Simulation summary

According to HSE06 on r2SCAN geometries, an O atom (bonded to 2 Ga and 1 Zn; to 1 In, 2 Ga and 1 Zn without the defect; 3.00 Å from the defect) at interstitial H (charge +1; as a hydroxyl; nearest metals Ga at 2.5 Å, In at 2.6 Å, In at 2.7 Å, In at 2.9 Å and Ga at 2.9 Å) in amorphous InGaZnO4 (remark: such values missed their lab check; a learned potential made the glass; includes a lasting rearrangement of the glass) has a C_Q(¹⁷O) of 4.75 MHz.